TASK run on W4STe7 in P1, point defect Ta_W (site 1 of 4), 1 in every 8 substituted finished: calculated widest DOS gap near the Fermi level E_F = 0.828 eV, calculated energy gap between occupied and unoccupied states = 0.000 eV
r²SCAN+D3(BJ) run on ilmenite-type lithium niobate in R-3, point defect Sc_Nb, 1 in every 8 substituted finished: calculated widest DOS gap near the Fermi level E_F = 3.862 eV, calculated energy gap between occupied and unoccupied states = 0.000 eV; vs measured: undoped LiNbO3 (R3c): band gap = 4.0 eV (approximate value)
LDA run on K2NiF4-type dicalcium silicate finished: calculated widest DOS gap near the Fermi level E_F = 4.176 eV, calculated energy gap between occupied and unoccupied states = 4.176 eV
DD-PBE0 run on Hf2CN4 in P-3m1, point defect Sn_Hf, 1 in every 8 substituted finished: calculated widest DOS gap near the Fermi level E_F = 2.856 eV, calculated energy gap between occupied and unoccupied states = 2.856 eV
HSE06 run on InGaBAs3 in Imm2, Al substituting for In, 1 in 5 finished: calculated widest DOS gap near the Fermi level E_F = 0.898 eV, calculated energy gap between occupied and unoccupied states = 0.898 eV
r2SCAN run on Ba3W2O9 in R-3c, point defect Se_W, 1 in every 4 substituted finished: calculated widest DOS gap near the Fermi level E_F = 3.425 eV, calculated energy gap between occupied and unoccupied states = 3.425 eV
HSE06 run on ScIn4AlN6 in P3m1, point defect Zn_In (site 3 of 4), 1 in every 16 substituted finished: calculated widest DOS gap near the Fermi level E_F = 1.447 eV, calculated energy gap between occupied and unoccupied states = 0.000 eV
HSE06 run on CaB2H8 in P42/m, point defect Y_Ca, 1 in every 4 substituted finished: calculated widest DOS gap near the Fermi level E_F = 4.947 eV, calculated energy gap between occupied and unoccupied states = 1.065 eV, net spin magnetization integrated over the cell = 1 Bohr magnetons, highest spin moment of any atom = 0.297 Bohr magnetons
LDA run on Sc6InN7 in R-3, point defect O_i⁰, cell size N_atoms = 28 finished: calculated widest DOS gap near the Fermi level E_F = 1.043 eV, calculated energy gap between occupied and unoccupied states = 1.043 eV
PBEsol+D3(BJ) run on In4Ga2P5As in Pm finished: calculated widest DOS gap near the Fermi level E_F = 0.449 eV, calculated energy gap between occupied and unoccupied states = 0.449 eV
HLE17 run on Mg3BN3 in P4/mmm, P substituting for N (6-fold site), 1 in 24 finished: calculated widest DOS gap near the Fermi level E_F = 0.281 eV, calculated energy gap between occupied and unoccupied states = 0.281 eV
HSE06 run on HfAuAl in F-43m, point defect Zn_Al, 1 in every 16 substituted finished: calculated widest DOS gap near the Fermi level E_F = 0.862 eV, calculated energy gap between occupied and unoccupied states = 0.000 eV